{"formula": "near-interfacial V_O in a stack of nitrided SiO2 on the polar basal planes of 4H-SiC", "case": "0.9 Å into the amorphous SiO2 from interface 1, the Si face, (0001), of 4H-SiC against nitrided SiO2", "xc": "HISS", "remark": "one site in one model; the same calculation in HSE06 missed its lab check", "Et − Ev (+2/0), 4H-SiC [eV]": 0.57}